DFT results

Within HSE06 on r2SCAN geometries, an O atom (bonded to 2 In and 2 Zn; 3.42 Å from the defect) at interstitial H (charge -1; as a hydroxyl; nearest metals Ga at 2.3 Å, Ga at 2.4 Å, Zn at 2.4 Å, In at 2.6 Å and Zn at 2.7 Å) in amorphous InGaZnO4 (remark: such values missed their lab check; a learned potential made the glass; it may ionize in a larger cell; metals trap two of the electrons, and in HSE06 such forms are almost never as stable as charge +1; includes a lasting rearrangement of the glass) is found to have a ¹⁷O NMR quadrupolar coupling parameter C_Q of 3.45 MHz.